Calculated properties

Q: What does r²SCAN+rVV10 give for the band of the bend of OH bonded to Hf and Si (one mode per cell) at the reacting site after the step O-Hf(OMe)3* + H2O → O-Hf(OH)(OMe)2* + MeOH (earlier: Hf(OMe)4 monomer binds at O-H and loses OMe as MeOH) on α-cristobalite SiO2(101) surface with 4.9 single silanol groups per nm² (cell area 1.6 nm²) (remark: such values missed their lab check in r2SCAN+rVV10; the product may have lower forms)?
A: The ω_harm is 994 1/cm.

Task: estimate the HSE06 result for a complex of S incorporated on the O sublattice and Ta incorporated on the Hf sublattice (SO–TaHf) in monoclinic hafnium dioxide (charge -1, spin 1, on the O site with 3 Hf at a mean 2.08 Å, about C1 symmetry, nucleus: Hf with 6 O at 2.04 to 2.34 Å and 1 S at 2.37 Å, 4.41 Å from the atom with the most spin) (remark: hardly checked against measurements for such a metal; the isotropic part lacks core polarization).
Answer: isotropic hyperfine coupling constant of ¹⁷⁷Hf 10.6 MHz and ¹⁷⁷Hf dipolar HFC A_dip (A∥ = A_iso + 2A_dip) 0.56 MHz

Task: estimate the r2SCAN result for the V_O+H complex in a-InWO with In:W = 14:1 (remark: a learned potential made the glass; not checked against measurements; only 6 of 12 sites gave a value).
Answer: σ(ΔE) over sites per H for vacancy filling from H2(g), q_empty = +2, q_filled = +1, EF = E_CBM 0.20 eV

Task: estimate the rev-vdW-DF2 result for the band of the C-O stretch of CO bonded to Co and Ir (one mode per cell) at the reacting site after the step CoCp(CO)2 → Co(C5H5)(CO)* + CO* on clean Ir(111) surface (cell area 1.0 nm²) (remark: such values missed their lab check in r2SCAN+rVV10; the product may have lower forms).
Answer: ω_harm 1790 1/cm